DFT results

Formula & Symmetry & Case & Functional & Remark & net magnetization [Bohr magnetons per atom] & observed \\
\hline
Cr6MoO12 & R-3 & - & r²SCAN & - & 0.95 & - \\
CdMnZnTe₃ & Imm2 & - & DFT-LDA & - & 0.83 & - \\
Hg₂NiNb₂O₈ & C2/c & - & PBE+U & - & 0.15 & - \\
MnCoPtNi & Pmmm & - & rev-vdW-DF2 & - & 1.09 & - \\
HfVSe₂Te₂ & - & sheet & GGA-PBEsol & - & 0.23 & - \\
VNb2TaO8 & Pm & +6.75% shear strain between [010] and [100] & GGA-PBEsol & - & 0.21 & - \\
iron trichloride & - & sheet & GGA-PBE & not the ground state & 1.25 & - \\
full-Heusler MnCo₂Ge & - & - & AM05 & - & 1.25 & saturation moment per atom 1.27 μB (magnetisation measurement) \\